First-principles data

Ta6GaSi in P-6m2, hexagonal by PET-OMAD-S (machine-learned potential) (remark: without LO-TO splitting) -> top zone-centre optical mode 296 cm^-1
ordered W0.5Mo0.5O3, two-dimensional (2D) nanosheet, both in-plane lattice constants changed by -0.8% by LDA (remark: doubtful) -> ionization potential (IP) 8.24 eV
Ca9Te2SeC9 in P-62m, hexagonal by SCAN+rVV10 -> me* 1.17 m_0
C2CuN2Se2 in C2/m, monoclinic, pressurized to 0.5 GPa by r²SCAN+D3(BJ) -> mean atomic volume 17.3 Å^3/atom
CsScMnBr6 in P312, trigonal by PBEsol (remark: doubtful) -> hole eff. mass (directional harmonic avg.) 3.847 m_0
ordered Ba0.5Ca0.5CoO4 in C2, monoclinic by HSE06 -> largest single-site spin moment (m_max) 0.983 Bohr magnetons
PICl6 in P-42_1m, tetragonal by PBEsol+D3(BJ) -> calculated band gap Eg 2.00 eV
Zn4MnSe4Te in I-4, tetragonal by HSE06 -> elastic stiffness constant C44 33.24 GPa, largest single-site spin moment (m_max) 4.557 Bohr magnetons, isotropic Poisson ratio (VRH) 0.310, polycrystalline P-wave velocity 4.189 km/s, aggregate shear-wave velocity VS 2.196 km/s, elastic Debye temperature θD 250.7 K